According to MS-PBEl, Zn$_{2}$MgSeTe$_{2}$ in #156 (+2.4% strain applied along the [0001] axis) has a volume of 28.9 Å³ per atom.
At the r2SCAN level, Y$_{2}$S in #186 (remark: doubtful) shows a phonon-limited resistivity at 300 K of 133.3 μΩ cm.
At the PET-OMAD-S (machine-learned potential) level, La$_{2}$PAs in #166 shows a formation energy of -1.40 eV per atom.
At the PBEsol level, AlKTe$_{2}$ in #5 shows a density of 3.229 g/cm³, a mean distance to the nearest neighbour of 2.830 Å, a lattice constant a of 13.32 Å, a lattice constant b of 7.763 Å, a lattice constant c of 6.635 Å and a β of the conventional cell of 105.5 °.
At the PBEsol level, AuZnSr$_{3}$Ba in #25 shows a formation energy of -0.21 eV per atom.
At the PET-OMat-S (machine-learned potential) level, CuLaTe in #129 shows a lowest optical phonon at the zone centre (negative if imaginary) of -35.71 cm⁻¹.
At the Stillinger-Weber (force field) level, ZnCd$_{5}$SSe$_{5}$ in #146 (remark: without LO-TO splitting) shows a highest zone-center phonon of 355 cm⁻¹.
According to N12-SX, HfO$_{2}$ (hafnia) in #137 (under 2.5 GPa pressure) has a calculated band gap of 6.63 eV. Measurements on HfO2 (phase not stated) at ambient pressure find a band gap of 5.65 eV (indirect).
According to PET-MAD-S 1.6 (machine-learned potential), AgCsF$_{5}$ in #12 has a formation energy of -1.71 eV per atom.
According to r²SCAN+SOC, CuLaAl in #129 has a density of states within about 0.2 eV of the Fermi level of 0.579 states/eV per atom.
At the HSE06 level, RbScIn2I6 in R3 shows a calculated band gap of 2.61 eV.
At the HSE06 level, Ag$_{5}$Co in #123 (remark: without LO-TO splitting) shows a highest zone-center phonon of 180 cm⁻¹.